CaHgO₂ (space group P6₃/mmc, #194) was studied in PET-OMAD-S (machine-learned potential), where its elastic constant C44 equals 13.92 GPa and its Poisson's ratio (Hill average) equals 0.336.